DFT results

Q: What does HSE give for SrGeOSe2 [P2_12_12_1, no. 19]?
A: The formation energy is -1.57 eV/atom.

Q: What does r²SCAN give for the (100) surface of RuIn3 [P42/mnm] (7.0 Å film)?
A: The surface energy is 1.46 J/m2.

Q: What does r²SCAN give for Ni-site Pt (5-fold site) in ScNi2Ge3 [Fmmm, no. 69] (1 out of 8)?
A: The substitution energy is -0.13 eV.

Q: What does HSE give for the (001) surface of ZnGeO3 [Pnma] (7.5 Å film)?
A: The calculated smallest direct gap is 3.176 eV.

Q: What does DFT-LDA give for Cs2AgAuCl6(100) surface [I4/mmm, no. 139] (slab thickness = 7.2 Å)?
A: The calculated smallest direct gap is 1.606 eV.

Task: estimate the GGA-PBEsol result for ScSb(11-20) surface [P6_3/mmc, no. 194] (slab thickness = 8.2 Å) (remark: doubtful).
Answer: density of states within about 0.2 eV of the Fermi level 0.195 states/eV per atom

Q: What does r²SCAN give for Ir8Pt(100) surface [I4/mmm, no. 139] (slab thickness = 4.1 Å)?
A: The mean distance to the nearest neighbour is 2.542 Å, the distance between the film's outermost nuclei is 2.513 Å and the shortest distance between two atoms is 2.468 Å.

Task: estimate the HISS result for RuTlF6(11-20) surface [R-3m, no. 166] (slab thickness = 11.6 Å).
Answer: electron affinity 6.41 eV